## IrPtRh2Ni2Al6 (I4mm, no. 107)
LDA results
remark: doubtful: it includes the strain energy of another functional's geometry
mixing energy relative to IrRhNiAl3 and PtRhNiAl3 in the P4mm structure: 4.098 meV atom⁻¹